First-principles data

Task: estimate the r2SCAN result for V on Ag's site at the coherent twin boundary on (111) in Ag (Fm-3m).
Answer: m_V at the fault-plane nearest site 2.91 μ_B and magnetic moment of the vanadium atom at a site remote from the fault plane 2.90 μ_B